Simulation summary

- MoAl4 (space group Cm), Mg substituting for Mo (10-fold site), 1 in 6: r2SCAN meta-GGA substitution energy E_sub 2.2 eV
- BaCaS₂ (space group No. 194): r2SCAN meta-GGA calculated energy gap 2.4 eV
- Sc₄FeCo₃ (space group No. 139), Rh substituting for Co (site 1 of 2), 1 of 12 replaced: SevenNet-0 (machine-learned potential) substitution energy E_sub -1.3 eV
- W₂GeSi₃ (space group No. 11), (1 0 0) slab, d_slab = 9.1 Å: r2SCAN meta-GGA mean nearest-neighbour distance 2.567 Å, vertical distance between the film's topmost and bottommost nuclei 8.231 Å, minimum nearest-neighbour distance 2.467 Å
- MoNi₂ (space group No. 191): r2SCAN meta-GGA formation energy per atom 0.0 eV atom⁻¹
- CrSb₃SeS₇ (space group No. 160): r2SCAN+rVV10 crystal density 4.401 g cm⁻³, mean nearest-neighbour distance 2.497 Å, a-axis lattice constant 7.271 Å, lattice parameter c 17.82 Å, S–neighbour distance averaged over the 3 closest atoms 2.539 Å, Se–neighbour distance averaged over the 3 closest atoms 2.719 Å
- VPt₈ (space group No. 139): HSE06 hybrid DFT cell volume per atom 15 Å^3/atom
- HfTi₃Ru₂ (space group No. 38): DFT (PBEsol) cell volume per atom 16 Å^3/atom
- Hf₂Se₃Te (space group No. 12), Bi substituting for Te, 1 of 4 replaced: r2SCAN+D3(BJ) density of states N(E) averaged over approximately EF ± 0.4 eV 0.181 states/eV per atom
- BaPbI (space group No. 166): SevenNet-l3i5+D3(BJ) (machine-learned potential) cell volume per atom 44 Å^3/atom
- SbAsSSe₂ (space group No. 8): rMS-RPBEl (remark: doubtful: it includes the strain energy of another functional's geometry) enthalpy of mixing ΔH_mix from the R3̄m end members Sb₂SSe₂ and As₂SSe₂ -1.725 meV per atom
- Mg₂La₈In (space group No. 12), (0 0 1) slab, d_slab = 15.2 Å: r2SCAN meta-GGA work function 3.0 eV